compound; space group; system; method; RPBE E_ads(N2, molecular) [eV]
CoNi8; I4/mmm, tetragonal; (301) slab; RPBE; -0.17
Y5Ge3; P63/mcm, hexagonal; (0001) slab; RPBE; -1.20
Sr2NiGe3; P6/mmm, hexagonal; (20-21) slab; RPBE; -0.82
Sc3Si; Pm-3m, cubic; (111) slab; RPBE; -1.89
YIrZn2; Cmcm, orthorhombic; (010) slab; RPBE; -0.21
Fe6BP; C2, monoclinic; (20-1) slab; RPBE; -0.29
PrPd2In; P63/mmc; (10-13) surface; RPBE; -0.21
La2AlGe2; Immm; (121) surface; RPBE; -0.17